When Ni3InSn2 intermetallic in R32, No. 155 is calculated with BEEF-vdW, the calculated energy gap is 0.00 eV. When the tungsten aluminum germanide W4AlGe in I422, No. 97 (constrained to the Ta4AlGe lattice) is calculated with HSE (remark: without LO-TO splitting), the highest Γ-point phonon frequency is 414 1/cm. When MgZrIrTl intermetallic in F-43m, No. 216 is calculated with r2SCAN+rVV10, the formation energy is -0.34 eV/atom. When Ga4AlP5 in I-4m2 is calculated with HSE, the calculated minimum direct energy gap is 2.279 eV.